Simulation summary

Mo5Ag (space group C2/m), neutral Mo vacancy (site 2 of 3), 36-atom cell
functional: HSE06 hybrid DFT
density of states within about 0.4 eV of the Fermi level: 0.514 states/eV per atom

cubic Cu3AsS4 (space group P-43m), Sc substitutional on As (Sc_As), 1 in every 4 substituted
functional: r2SCAN meta-GGA
density of states within about 0.4 eV of the Fermi level: 0.455 states/eV per atom

Ru2IrCo (space group P-6m2), Pt substituting for Co, 12.5% Pt
functional: r2SCAN meta-GGA
density of states within about 0.4 eV of the Fermi level: 0.964 states/eV per atom
spin polarisation near the Fermi level: 2.43 %

Nb5Se4 (space group I4/m), Rh substituting for Nb (12-fold site), 1 in 15
functional: HSE06 hybrid DFT
density of states within about 0.4 eV of the Fermi level: 0.387 states/eV per atom

tetragonal Ni2ZrSi2 (space group I4/mmm), W substitutional on Zr (W_Zr), 1 in every 5 substituted
functional: optPBE-vdW
density of states within about 0.4 eV of the Fermi level: 0.569 states/eV per atom

In3Te4 (space group R-3m), Mg substituting for In (site 2 of 2), 1 in 12
functional: r2SCAN+D3(BJ)
remark: doubtful
density of states within about 0.4 eV of the Fermi level: 0.203 states/eV per atom

YGa3Al2 (space group P-3m1), neutral Ga vacancy (14-fold site), 36-atom cell
functional: DFT (PBEsol)
density of states within about 0.4 eV of the Fermi level: 0.365 states/eV per atom

rhombohedral Sn2Pd4ScY (space group R-3m), In substitutional on Sn (In_Sn), 1 in every 8 substituted
functional: HSE06 hybrid DFT
density of states within about 0.4 eV of the Fermi level: 0.376 states/eV per atom

C14 Laves phase Na2Ba (space group P63/mmc), Mg substituting for Na (site 1 of 2), 1 in 24
functional: r2SCAN meta-GGA
density of states within about 0.4 eV of the Fermi level: 0.789 states/eV per atom

La2Zn3InAl4 (space group P-4m2), neutral In-on-La antisite, 30-atom cell
functional: r2SCAN meta-GGA
density of states within about 0.4 eV of the Fermi level: 0.295 states/eV per atom

hexagonal Rh6SrGe3Si (space group P-6m2), neutral Ge-site vacancy (V_Ge), 33 atoms per supercell
functional: r2SCAN meta-GGA
density of states within about 0.4 eV of the Fermi level: 0.504 states/eV per atom

Ti2ZnAl (space group P4/mmm), neutral Al vacancy, 32-atom cell
functional: r2SCAN+D3(BJ)
density of states within about 0.4 eV of the Fermi level: 0.908 states/eV per atom